Simulation summary

| Compound | Symmetry | System | Functional | Bulk value of the shortest Zn bond length [Å] | Löwdin partial charge of Zn in bulk material [e] |
|---|---|---|---|---|---|
| Ta | Im-3m | substitutional Zn (Ta site) at the 1/2⟨111⟩ dislocation of edge character, Burgers vector b = 1/2⟨111⟩, ξ = ⟨112⟩, glide on (110), linear defect density of 1 per 8.0 Å | PBEsol | 2.84 | 1.12 |